DFT results

Crystal	Case	Theory	Calculated bandgap [eV]
Ge₃N₄	(0001)-oriented slab, about 8 Å thick, with Sb for the outermost N	GGA-PBE	0.69